a parallel bilayer of Bi2Te3 midway between AbCaB CaBcA and AbCaB AbCaB stacking, sites lettered from the bottom, anions in capitals | rev-vdW-DF2 (remark: not checked against measurements; sensitive to the choice of valence shells) | energy relative to AbCaB CaBcA stacking: 62.10 meV per unit cell | van der Waals gap (distance between facing atomic planes): 3.093 angstrom
Ta (Im-3m, No. 229), Cr impurity | RPBE on r²SCAN geometries (remark: the same calculation in r2SCAN missed its lab check) | equilibrium activation enthalpy of interstitial diffusion, with its most stable site as the zero of energy: 3.43 eV
a 2-atom Zn cluster on bare tetragonal W2N(001), of the β-Mo2N type, lowest form found, unreacted with the surface | DFT-PBEsol (remark: the same calculation in r2SCAN+rVV10 missed its lab check; the surface is metastable, as it has a lower form) | −E_form per atom of the adsorbed cluster, relative to isolated adatoms (positive = stable): -0.29 eV | E_(N−1) + E1 − EN (adsorbed clusters and isolated adatom): -0.59 eV | E/atom above the bulk metal: -0.14 eV | binding energy per atom relative to free atoms (positive = bound): 1.72 eV
amorphous In-Ga oxide (In:Ga = 1:1), O atom (bonded to 3 In and 1 Ga; to 2 In and 1 Ga without the defect; 2.97 Å from the defect) at interstitial H (charge -1; as a hydroxyl; nearest metals Ga at 2.6 Å, In at 2.7 Å, In at 2.9 Å, In at 2.9 Å and Ga at 2.9 Å) | DFT-r2SCAN (remark: not checked against measurements; a learned potential made the glass; metals trap two of the electrons, and in HSE06 such forms are almost never as stable as charge +1; without the cell's charged background, about 0.2 eV higher per unit of positive charge; with the core hole its sign may differ) | initial-state O 1s core-level shift (CLS) from the mean O binding energy in the defect-free film: -0.12 eV | defect-induced initial-state shift in the O 1s binding energy of the same atom: -0.08 eV
HfZrO4 (Pc, No. 7), La_Zr-W_Hf complex, polar orthorhombic phase, Hf and Zr in alternate (001) planes, charge +1, atom: O with 1 W at 1.88 Å, 1 Zr at 2.19 Å and 1 La at 2.28 Å, 1.9 Å from the defect | r²SCAN ΔSCF (remark: such values missed their lab check) | O 1s core-level shift relative to the same site in the perfect crystal: 0.65 eV | O 1s core-level binding energy shift relative to the average over O sites in the perfect crystal: 0.43 eV | initial-state O 1s binding-energy shift with respect to the corresponding site in the pristine crystal: 0.81 eV | final-state contribution to the O 1s core-level shift relative to the same site in the perfect crystal: -0.16 eV
O vacancy near the amorphous La2O3/amorphous HfO2 interface, 3.5 Å from interface 1 in a-La2O3, coordinated by 4 La | DFT-HSE06 (remark: one site in one model) | net spin moment of the cell at charge -2: 0.00 μB | shortest La–La internuclear distance across the vacancy with defect charge q = -2: 3.67 angstrom | largest Hirshfeld-projected spin on any one atom, an La atom, charge state -2: 0.17 μB
a single Ti adatom at a B step (with a triangular microfacet) of Ag(111) | r²SCAN+rVV10 (remark: this method missed its lab check on metal adatoms; the adatom is metastable, as it's lower once it enters or rearranges the surface) | adsorption energy of the adatom attached to the step from the lower terrace, free-atom reference (negative = bound): -3.431 eV
cation–anion co-doped tetragonal HfO2 (P42/nmc) with La on 12.5% of cation sites and F on 6.25% of anion sites, zero stress, one Hf28La4O60F4 special quasirandom structure (SQS) | DFT-r2SCAN (remark: not checked against measurements; the tetragonal cell is distorted, and is tetragonal only on average) | ε∞ (mean): 4.57
non-crystalline In-Ga oxide of metal composition In:Ga = 2:1, O atom (bonded to 3 In; 3.76 Å from the defect) at an O vacancy (charge +2; the missing O was bonded to 2 In and 1 Ga; nearest metals Ga at 2.0 Å, In at 2.3 Å, In at 2.6 Å, Ga at 2.9 Å and Ga at 3.7 Å) | LAK on r²SCAN geometries (remark: such values missed their lab check; a learned potential made the glass) | NQCC C_Q for ¹⁷O: 5.84 MHz
non-crystalline In-Ga oxide of metal composition In:Ga = 1:2, O atom (bonded to 2 In and 2 Ga at 2.00 to 2.28 Å), non-defective cell, melt-quench realization 4 | HSE06 on r²SCAN geometries (remark: such values missed their lab check; a learned potential made the glass) | NQCC C_Q for ¹⁷O: 2.91 MHz
non-crystalline In–Ga–Zn oxide with [In]:[Ga]:[Zn] = 1:3:6, Ga atom (bonded to 4 O; 3.51 Å from the defect) at an O vacancy (charge +2; the missing O was bonded to 2 Ga and 1 Zn; nearest metals Ga at 1.6 Å, Ga at 2.0 Å, Zn at 2.4 Å, Ga at 3.3 Å and Zn at 3.3 Å) | HSE06 on r²SCAN geometries (remark: such values missed their lab check; a learned potential made the glass; includes a lasting rearrangement of the glass) | gallium-71 quadrupolar coupling C_Q: 16.0 MHz
a Ga vacancy near the interface of Al2SiO5 on GaN(0001), 1.5 Å into the GaN from interface 2, the N face, (000-1), of GaN against Al2SiO5, at a site bonded to 4 N | DFT-HSE06 (remark: one site in one model) | net spin moment of the cell at charge 0: 3 μB | shortest N–N internuclear distance across the vacancy with defect charge q = 0: 3.37 angstrom | largest Hirshfeld-projected spin on any one atom, an N atom, charge state 0: 0.77 μB
W_4 on clean RuAl(110), lowest total energy among the structures sampled, no cluster-surface reaction | DFT-PBEsol (remark: the same calculation in r2SCAN+rVV10 missed its lab check) | −E_form per atom of the adsorbed cluster, relative to isolated adatoms (positive = stable): 0.26 eV | E_(N−1) + E1 − EN (adsorbed clusters and isolated adatom): 0.60 eV | E/atom above the bulk metal: 1.69 eV | binding energy per atom relative to free atoms (positive = bound): 7.45 eV | splitting energy into 2-atom + 2-atom adsorbed clusters: 0.59 eV
H-decorated Σ7 twist boundary on (111) in face-centered cubic Cu, interstitial solute, N/A = 0.86 nm⁻² | DFT-r2SCAN (remark: the solute changed the boundary's structure) | minimum H-Cu distance: 1.87 angstrom | Bader charge on the hydrogen solute: -0.28 e | dilation normal to the GB plane relative to the clean GB: 0.01 angstrom
TaSi2 (P6222, No. 180), isolated [0001] nanowire with a diameter of 0.87 nm, made, 27 atoms per unit cell, composition Ta9Si18, T = 300 K, transport along the wire axis | DFT-r2SCAN (remark: not checked against measurements; partly reconstructed from the ideal cut; magnetic here, unlike the bulk, perhaps spuriously) | G_ball (ΔEF = -0.2 eV): 1.80 G₀ | G_ball (ΔEF = -0.1 eV): 1.88 G₀ | G_ball (ΔEF = +0.1 eV): 1.27 G₀ | G_ball (ΔEF = +0.2 eV): 1.68 G₀
O vacancy near the amorphous Al2O3/β-Ga2O3(-201) interface, 3.1 Å into the amorphous Al2O3 from interface 1, total charge +2, reaction: H in the O vacancy + H on a nearby anion → the vacancy + H2 | HISS (remark: one path at one site in one model; not checked against measurements) | forward energy barrier: 0.18 eV | backward barrier: 0.24 eV | reaction energy: -0.06 eV
zinc-blende AlSb, point defect Ca_Al, chemical potentials referenced to the elemental phases | rev-vdW-DF2 with HSE06 band edges (remark: not checked against measurements) | formation energy (EF = Eg/2): 0.13 eV | thermodynamically stable charge state at EF = E_VBM + Eg/2: -1 e
non-crystalline In–Ga–Zn oxide with [In]:[Ga]:[Zn] = 1:3:2, O atom (of those within 4 Å) whose 1s level changes most at an O vacancy (charge +2) | r²SCAN ΔSCF (remark: not checked against measurements; a learned potential made the glass; some sites include a lasting rearrangement of the glass) | site-to-site variation (1σ) in the O 1s core-level shift across 33 sites: 0.43 eV
amorphous HfO2 on an amorphous InGa3Zn2O8 substrate, O atom (bonded to 1 H at 1.00 Å, 1 Ga at 1.87 Å and 1 In at 2.13 Å; bonded to the added H; 2.5 Å into the amorphous InGa3Zn2O8 from the interface) at a Ga vacancy with added H (charge -2; 3.0 Å into the amorphous InGa3Zn2O8 from the interface) in a stack | DFT-HSE06 (remark: one small model of the interface; includes a wider rearrangement of the stack; an unsure alignment) | q_O (IAO, ground state): -0.78 e
β-Ga2O3 (C2/m, No. 12), C_O-Mg_Ga complex, charge 0, spin 1/2, on the O site with 3 Ga at a mean 1.91 Å and the Ga site with 6 O at a mean 2.00 Å, about C1 symmetry, nucleus: O with 3 Ga at 1.84 to 1.91 Å, 2.94 Å from the atom with the most spin | DFT-HSE06 | ¹⁷O hyperfine coupling (Axx + Ayy + Azz)/3: -20.9 MHz | uniaxial hyperfine constant b of the oxygen-17 nucleus (A∥ = a + 2b): -4.27 MHz | nuclear quadrupole coupling constant of ¹⁷O: 6.51 MHz | EFG asymmetry parameter η: 0.16 | spin density integrated over the atom's Voronoi cell: 0.026 electrons | s-orbital spin population in the atom's PAW sphere: 0.002 electrons
NbAl3 (I4/mmm, No. 139), D0₂₂ structure, equibiaxial tension in (110), normal direction relaxed | DFT-r2SCAN | frequency of the softest non-translational phonon mode in a small supercell under 8% biaxial strain (negative values denote imaginary modes): 3.00 THz | frequency of the softest non-translational phonon mode in a small supercell under 12% biaxial strain (negative values denote imaginary modes): 1.44 THz
gas-phase dissociation TeCl(OSiMe3)⁻ → Te(OSiMe3)⁻ + Cl | ωB97M-V//ωB97X-D3(BJ) (remark: not checked against measurements) | dissociation energy (T = 0 K): 2.85 eV
BN, N recoil, hexagonal BN structure, atom with 3 B neighbours, 192 atoms at 0 K, lattice from r2SCAN+rVV10, recoil direction [-0.1 -0.52 0.62 1] (77° from a bond), passing 1.2 Å from the B atom 3.0 Å along the path, one run with a 24.8 eV recoil | DFT-r2SCAN (remark: not checked against measurements) | trajectory maximum of E_pot − E_pot(perfect crystal): 19.85 eV
Mo Σ5 (001) twist GB (bcc) with Zr, area per solute atom of 0.99 nm² | RPBE (remark: only its sign in r2SCAN was checked against measurements) | Rice-Wang change in cleavage work per impurity atom (negative when embrittling), impurity left in place on cleavage: -0.46 eV